DFT results

[DFT (r2SCAN)] Ba2Cu5Si4 in C2/m: volume = 19.7 Å³ per atom